We ran HSE06 on r²SCAN geometries on F-43m 3C-SiC with V impurities filling 3.12% of the C sites (N_V = 1.5×10²¹ cm⁻³) (periodic dopant array, charge state q = 0, cell fixed to the undoped r2SCAN lattice, local symmetry 3m, no SOC) (remark: not checked against measurements; the valence band edge is ill-defined) and found that its calculated mean energy of the lowest majority-spin V d gap level relative to the VBM is 0.35 eV, its calculated bottom of the lowest majority-spin V d level in the gap (above the valence band edge) is 0.18 eV, its calculated top of the lowest majority-spin vanadium d state in the gap, referenced to the valence band top is 0.48 eV, its percentage occupation of the lowest majority-spin V d-derived level in the band gap is 100 % and its share on V of the lowest majority-spin V d level in the gap is 46 %.